DFT results

rev-vdW-DF2 gives the reaction Mo(PhEt)2* → Mo(PhEt)* + PhEt* on Mo(110) precovered with 4.6 O per nm² (1.75 nm² cell, PhEt: ethylbenzene) (remark: this method missed its lab check on clean surfaces' barriers; the path may rise further; any barrier to entering the layer is left out; only an estimate, as no saddle converged) an energy of the transition state relative to the gas-phase reactant of -0.93 eV.

optB88-vdW//rev-vdW-DF2 gives the reaction Ru(C2H5)Cp(CO)2* → Ru(CH3CH)Cp(CO)2* + H* on CO-precovered Ru(10-15) (8.9 nm⁻²) (in-plane cell area 1.69 nm²) (remark: the same calculation in rev-vdW-DF2 missed its lab check on clean surfaces' barriers; any barrier to entering the layer is left out) an energy of the transition state relative to the gas-phase reactant of -1.90 eV.

RPBE//rev-vdW-DF2 predicts that Al(CH3)3* → Al(CH3)2* + CH3* on Rh(111) precovered with 9.9 F atoms/nm² (in-plane cell area 1.01 nm²) (remark: only an estimate, as no saddle converged; a reactant or product has no intact minimum) has an energy of the transition state relative to the gas-phase reactant of -2.36 eV and an energy of the transition state less that on the clean surface, both relative to the gas of -1.51 eV.